1. GePrTi(100) [P4/nmm], film 4.0 angstroms in thickness: DFT-PBEsol near-E$_{F}$ spin polarization 71.14 %, max. atomic spin moment m$_{s}$ 2.277 μB
2. Ce2CuPtIn [Pmc21]: PET-OMat-S (machine-learned potential) cell volume per atom 23.0 Å^3/atom